DFT (PBEsol) gives the (10-12) face of hexagonal LaOsSiH2 (P6_3/mmc, #194) a surface energy σ of 1.23 J m-2.
hybrid DFT (HSE06) predicts that orthorhombic Ge2Se3S (I2_12_12_1, #24) has a theoretical band gap of 1.95 eV.
DFT (r2SCAN) predicts that hexagonal Li2Y3Au3 (P6_3/mcm, #193) has a magnetic moment per atom of 0.00 μB per atom.
DFT (r2SCAN) predicts that the (210) face of tetragonal GaSnSbO6 (P4_2nm, #102) (remark: may be polar) has a surface energy σ of 1.60 J m-2.